| Formula | Symmetry | Case | Functional | Remark | Result |
|---|---|---|---|---|---|
| reaction NiCp(NO)* + H* → Ni(NO)* + CpH* on Ni/Si-terminated NiSi(010) (axes b < a < c) | - | - | optB88-vdW//rev-vdW-DF2 | this method puts whole depositions too far uphill | reaction energy E$_{rxn}$, non-interacting separate adsorbates -0.40 eV |
| hydroxylated α-cristobalite SiO$_{2}$(101) (single silanols, 4.9 OH/nm²) | - | band of the C-C stretch of CH bonded to two C and Ru (the lower in wavenumber of 2 such; one mode per cell) at the reacting site after the step O-H* + RuCp2 → O-Ru(C5H5)* + CpH, simulation cell of 1.6 nm² | rev-vdW-DF2 | the product may have lower forms | mean bond length ⟨r⟩ of the stretching bonds 1.441 Å |
| hafnium | P6$_{3}$/mmc, No. 194 | point defect Bi$_{Hf}$ | r²SCAN | not checked against measurements | dissolution energy of Bi, referenced to bulk Bi -0.06 eV |
| Mo(110) (clean surface) | - | surface Mo atom (bonded to 10 Mo, and to Zn of the adsorbate; level with the adsorbate-free surface's top heavy atom; one of 3 alike) beside intact adsorbed ZnMe2, surface coverage 0.89 nm⁻² | RPBE ΔSCF on r2SCAN+rVV10 geometries | its lab check passed, but had no case like this; at best metastable, as a reacted form is lower | Mo 3d5/2 core-level binding energy (CLBE, Fermi-level reference, aligned to one measured peak) 227.65 eV; molybdenum 3d5/2 core-electron binding energy shift (ΔCEBE) from the same level in the substrate -0.24 eV |
| titanium carbide | Fm$\bar{3}$m, No. 225 | N$_{i}$ diffusion, kick-out ground state N_C, highest-energy saddle point of three-dimensional diffusion, 1 C nearest neighbours | r²SCAN | - | net Bader charge of nitrogen -1.36 e; N Bader volume 7.8 Å^3 |
| Te diffusion along the Σ11 (113)[1$\bar{1}$0] symmetric tilt grain boundary in fcc Rh | - | - | GGA-PBEsol | the same calculation in r2SCAN missed its lab check | solute segregation energy from the preferred site in bulk rhodium (negative for binding) -0.50 eV |
| free-standing (210) slab of antipolar orthorhombic (Pbca) HfO$_{2}$ with 8 cation layers | - | Miller indices referred to a 10.0 × 5.2 × 5.0 Å cell, 6 H$_{2}$O adsorbed per 73 Å² surface cell on each side | r2SCAN on r2SCAN+rVV10 geometries | not checked against measurements | relative energy ΔE taking the bulk m-phase (P21/c) and isolated H$_{2}$O at 0 K as zero -52.8 meV per cation; E$_{rel}$ of the parent crystal (reference: bulk monoclinic P21/c) 44.1 meV per cation |
| amorphous In-Zn oxide (In:Zn = 5:1) | - | O atom (bonded to 3 In and 1 Zn; 3.37 Å from the defect) at an O vacancy (charge 0; the missing O was bonded to 2 In and 2 Zn; nearest metals In at 1.6 Å, Zn at 1.9 Å, In at 2.2 Å, Zn at 2.7 Å and In at 3.8 Å) | HSE06 on r2SCAN geometries | such values missed their lab check; a learned potential made the glass; it may ionize in a larger cell; the sign means little, as η is near 1 | ¹⁷O NMR quadrupolar coupling parameter C_Q -2.93 MHz |
| corundum (alumina) | - | H$_{i}$-C$_{O}$ associate, total spin moment of 0 μB in the +3 charge state and 1 μB in the +2 charge state, with a metastable structure in the +2 charge state | DD-r2SCAN | it has rearranged away from the named sites; one charge is never the lowest (negative U) | generalized coordinate change ΔQ, charge states +3/+2 3.51 amu^½ Å; maximum displacement of any atom between the q = +3 and q = +2 geometries 0.66 Å |
| ordered Mg$_{0.5}$Zn$_{0.5}$Se | P$\bar{4}$m2, No. 115 | point defect Mo$_{Zn}$, alloy with ordered site occupancies | r2SCAN+rVV10 | - | molybdenum Bader net charge at a total defect charge of +2 1.31 e; molybdenum Bader net charge at a total defect charge of +1 1.19 e; molybdenum Bader net charge at a total defect charge of 0 0.97 e; molybdenum Bader net charge at a total defect charge of -1 0.60 e |
| chlorinated rutile TiO2(110), with 2.6 terminal Cl and 2.6 bridging Cl per nm² | - | surface Ti atom (bonded to 5 O, and to S of the adsorbate; 2.6 Å below the adsorbate-free surface's top heavy atom) beside intact adsorbed EtSH, coverage 0.87 per nm² | r2SCAN+rVV10 | - | shortest Ti-O bond distance 1.90 Å; length of the longest titanium–oxygen bond 2.00 Å; Ti(surface)-S(adsorbate) bond distance 2.66 Å |
| bilayer of BiTeBr (Te-Bi-Br from the bottom) on BiTeBr (Br-Bi-Te from the bottom) in AcB AcB stacking | - | site letters run upward through the stack, cations lowercase and anions uppercase | HSE06-D3(BJ) on r2SCAN+rVV10 geometries | not checked against measurements; sensitive to the layer spacing, which this method didn't relax | relative stacking energy, referenced to AcB CbA -37.06 meV per unit cell |